Q: What does HSE06@PBE give for K2TeOF4 in Cmcm?
A: The calculated smallest direct gap is 6.635 eV.

Task: estimate the HSE06@PBE result for a two-dimensional (2D) nanosheet of MoSeTe (+1.5% uniaxial strain in its plane, at right angles to a shortest lattice vector, other dimensions held).
Answer: calculated smallest direct gap 1.642 eV

Q: What does DFT-r2SCAN give for Ti2PdNiSi4 in Pm (at 4.5 GPa)?
A: The density of states within about 0.2 eV of the Fermi level is 0.373 states/eV per atom.

Q: What does DFT (LDA) give for ordered GaP0.75As0.25 in Amm2 (+1.5% uniaxial strain along [100])?
A: The volume is 20.4 Å³/atom.

Task: estimate the DFT (LDA) result for Ga3Te2S in P-3m1 (remark: doubtful).
Answer: density of states within about 0.2 eV of the Fermi level 0.403 states/eV per atom

Q: What does PET-OMAD-S (machine-learned potential) give for SrAlSiH in P3m1?
A: The formation energy is -0.47 eV/atom.

Task: estimate the DFT-PBE result for Zn3SiO5 in P4/nmm (-0.5% biaxial strain in the (001) plane).
Answer: lattice constant a 6.433 Å, lattice constant c 4.760 Å, density 5.128 g/cm³, mean distance to the nearest neighbour 1.810 Å, shortest distance from Zn to its first shell of neighbours 1.912 Å and longest distance from Zn to its first shell of neighbours 2.376 Å

Q: What does HSE06@PBE give for Cs2PdCl4 in P4/mmm?
A: The calculated smallest direct gap is 3.312 eV.